Calculated properties

Within ωB97M-V//r2SCAN+rVV10, MeOH adsorbed on amorphous HfO2 with 6.7 OH per nm² (coverage 0.84 per nm², intact) (remark: not checked against measurements; one small patch, and a learned potential made the glass) is found to have an E_ad (negative values indicate attraction to the surface) of -1.11 eV.
a (110) superlattice of rock-salt MgO and CaO (3 and 1 cation planes in turn, stress-free, space group Pmmm, pseudocubic axes a ≤ b) was studied in DFT-LDA (remark: not checked against measurements), where its a equals 4.306 Å, its b equals 4.306 Å, its c-axis length equals 4.367 Å, its V_cell/Z equals 20.24 Å³ and its maximum angular distortion of the unit cell from 90° equals 0.5 degrees.
Within rev-vdW-DF2, the reaction Rh(CH2CHCH2)(CO)2* → Rh(CH2CHCH2)(CO)* + CO* on Rh(211) (remark: this method missed its lab check) is found to have a reaction barrier measured from the adsorbed reactant of 0.11 eV and a TS energy vs. gas-phase reactant of -4.19 eV.
An O atom (of a hydroxyl; neighbours In at 2.24 Å (which has 6 O), In at 2.26 Å (6 O), In at 2.28 Å (3 O); H at 1.005 Å; 1.0 Å from the defect) at interstitial H (charge -1; as a hydroxyl; nearest metals In at 2.6 Å, Zn at 2.7 Å, In at 2.8 Å, Zn at 2.8 Å and Zn at 2.9 Å) in amorphous indium zinc oxide with an atomic In:Zn ratio of 1:2 was studied in HSE06 ΔSCF on r2SCAN geometries (remark: a learned potential made the glass; metals trap two of the electrons, and in HSE06 such forms are almost never as stable as charge +1; includes a lasting rearrangement of the glass; without the cell's charged background, about 0.2 eV higher per unit of positive charge), where its O 1s core-level binding energy shift relative to the O average in the defect-free film equals 0.77 eV.
Within LAK on r2SCAN geometries, an O atom (bonded to 3 Ga; to 4 Ga without the defect; 3.39 Å from the defect) at interstitial H (charge +1; as a hydroxyl; nearest metals Ga at 2.4 Å, Ga at 2.4 Å, Ga at 2.7 Å, Ga at 2.7 Å and Ga at 2.7 Å) in Ga₂O₃ in the amorphous state (remark: such values missed their lab check; a learned potential made the glass) is found to have a ¹⁷O quadrupolar coupling constant C_Q of -4.77 MHz.
Si(110), with one H on each top Si atom, after replacing 0.8 H per nm² by Br (1.25 nm² cell) was studied in r2SCAN+rVV10 (remark: this method missed its lab check on level shifts), where its valence band edge of the top half of the slab, referenced to the vacuum level equals -5.00 eV and its LUMO level of the upper half of the slab relative to vacuum equals -3.76 eV.
the surface reaction CH₃C(CH₂)O_ads → CH₃CCH₂_ads + O_ads on single-crystal Mo(110) was studied in rev-vdW-DF2 (remark: this method missed its lab check), where its reaction barrier measured from the adsorbed reactant equals 0.65 eV.
The iron interstitial (Feᵢ) in MgO in Fm3̄m (defect charge +1, spin moment 3 μ_B, phonon-electron scattering not included) was studied in HSE06 (partly with r2SCAN force constants) + T-matrix and Boltzmann transport (remark: the same calculation in r2SCAN missed its lab check on dopants that give free carriers; the defect's scattering is probably a little low; leaves out scattering by the defect's spin or reorientation; rough, as an atom is too loosely held to be harmonic), where its critical defect density n_c for a 10% loss of lattice thermal conductivity (LTC) at room temperature equals 1.3e+19 cm⁻³ and its critical defect density n_c for a 50% loss of lattice thermal conductivity (LTC) at room temperature equals 1.4e+20 cm⁻³.